DFT results

[r2SCAN+rVV10] bare α-quartz SiO2(0001), closed by siloxane bridges, band of the rock of CH3 bonded to C (mixed with the C-C stretch of CH3 bonded to C; N-C stretch of CH2 bonded to C and N; the 3rd highest in wavenumber of 4 such; 3 modes per cell) at the reacting site after the step Hf(NEtMe)4 → Hf(NEtMe)3* + NEtMe*, 1.4 nm² cell (remark: the product may have lower forms): relative weight of the specified vibration in the band = 21 %